According to r²SCAN+U, the (001) face of Dy<sub>2</sub>Co(SO<sub>4</sub>)<sub>2</sub>(TeO<sub>3</sub>)<sub>2</sub> [#2] (terminated by a half-occupied layer of Co, with O beneath) has a surface relaxation Δz of the outer Co atoms (relative to the slab center, outward positive) of -0.60 angstrom.
At the PBE0 level, a defect pair of Si on the Hf site and a substitutional Al impurity at the Si site (Si<sub>Hf</sub>–Al<sub>Si</sub>) in zircon-type HfSiO<sub>4</sub> (remark: Al_Si–Si_Hf can rearrange into a lower defect) shows a (-/0) level relative to the valence band maximum of 1.38 eV, a (2-/-) level relative to the valence band maximum of 5.99 eV and a (3-/2-) level relative to the valence band maximum of 6.34 eV.
At the r²SCAN+rVV10 with HSE06 band edges level, a substitutional C impurity at the Sb site (C<sub>Sb</sub>) in Al<sub>2</sub>BiSb [#122] (in the growth regime where the defect forms most readily) shows a formation energy (E<sub>F</sub> = E<sub>g</sub>/2) of 1.55 eV.
According to r²SCAN with HSE06 band edges, a substitutional Li impurity at the Mg site (Li<sub>Mg</sub>) in CuMg<sub>2</sub>GaSe<sub>4</sub> [#121] (remark: further charges may be stable) has a zero-phonon transition energy for electron capture by the q = 0 defect of 1.72 eV.
At the r²SCAN+U+rVV10 level, the (11-20) surface of CsNiI3 [P63/mmc] (ending in I over CsNiI) shows a magnetic moment within the atomic spheres of the uppermost Ni atoms of 1.55 μ_B.
At the HSE06 level, the (100) surface of SnSi2O6 [C2/c] (ending in O over Sn, from the bulk band edges) shows an electron affinity χ of 4.2 eV.
According to r²SCAN, the (103) surface of Y3Au2In [P4/mmm] (ending in Y over YAu2In) has a WF of 3.6 eV.
According to HSE06, the (100) face of CrV<sub>3</sub>O<sub>9</sub> [#15] (terminated by a half-occupied layer of Cr, with O beneath, from the bulk band edges) has an electron affinity χ of 4.7 eV.
At the r²SCAN+rVV10 level, the (130) face of Ba<sub>6</sub>BiSe<sub>4</sub> [#63] (terminated by a half-occupied layer of BaBi, with Ba beneath) shows a surface relaxation Δz of the outer Bi atoms (relative to the slab center, outward positive) of -0.32 angstrom and a surface relaxation Δz of the outer Ba atoms (relative to the slab center, outward positive) of -0.17 angstrom.
At the HSE06 level, Al on Si's site next to Mg on Si's site in beta-Si3N4 [P63/m] shows a binding energy E<sub>b</sub> for E<sub>F</sub> = E<sub>v</sub> + E<sub>g</sub>/2 (isolated defects minus complex) of -1.45 eV, a binding energy E<sub>b</sub> for n-type limit, E<sub>F</sub> = E<sub>c</sub> (isolated defects minus complex) of -1.45 eV and a binding energy E<sub>b</sub> for neutral pair from neutral constituents (isolated defects minus complex) of 0.47 eV.
At the r²SCAN+rVV10 level, the (105) face of La<sub>5</sub>Al<sub>4</sub>Br<sub>4</sub> [#140] (Br-terminated, with Br (out of AlBr), La (out of La<sub>3</sub>Al<sub>2</sub>), La, AlBr, Br, La<sub>2</sub>Al<sub>2</sub> (out of La<sub>3</sub>Al<sub>2</sub>), Br, La, AlBr, Al (out of AlBr), La and La<sub>3</sub>Al<sub>2</sub> beneath) shows a scalar surface stress ½ Tr f (positive if tensile) of 0.6 N/m.
According to r²SCAN, the (110) surface of MgGaN [P4/nmm] (ending in MgGaN over MgGaN) has a WF of 3.9 eV.